Computed values

WC predicts that Ti2MoMn3 [P4/mmm] has a magnetic moment per atom of 0.0 μB per atom. DFT-PBEsol predicts that the (100) Rb3NiO2 surface [P4_2/mnm, No. 136] (9.3-Å-thick slab) has a magnetic moment per atom of 0.2 μB per atom. DFT-PBEsol gives the (100) LuCoH3 surface [Cmcm, No. 63] (3.5-Å-thick slab) a magnetic moment per atom of 0.2 μB per atom. vdW-DF gives the (010) surface of NiWO4 [P2/c] (16.9 Å film) (remark: not the ground state) a magnetic moment per atom of 0.3 μB per atom. LDA+U predicts that the (001) TiVO4 surface [P2_1/m, No. 11] (17.9-Å-thick slab) has a magnetic moment per atom of 0.2 μB per atom. r2SCAN+rVV10 predicts that Rb2Co2NiS4 [Fmmm, No. 69] has a magnetic moment per atom of 0.2 μB per atom. WC predicts that a film with its surfaces parallel to the (110) planes of CrMnAl2 (approximately 10 Å thick, with In on the outermost Al sites) (remark: doubtful) has a magnetic moment per atom of 0.0 μB per atom. PBEsol+SOC gives the (0001) UPt3 surface [P6_3/mmc, No. 194] (9.9-Å-thick slab) (remark: doubtful) a magnetic moment per atom of 0.3 μB per atom. DFT-PBEsol gives a film with its surfaces parallel to the (010) planes of IrRhAl4 (around 7 Å in thickness, indices relative to the ordered structure's axes, outermost Al exchanged for Co) a magnetic moment per atom of 0.6 μB per atom. PBEsol+SOC gives TaVSi [P-62m, No. 189] a magnetic moment per atom of 0.2 μB per atom. DFT-r2SCAN predicts that the (101) surface of Co2ZnAl3 [P4/mmm] (10.9 Å film) has a magnetic moment per atom of 0.2 μB per atom. HSEsol gives the (10-10) surface of Y2MnGa3 [P63/mmc] (4.8 Å film) a magnetic moment per atom of 0.6 μB per atom.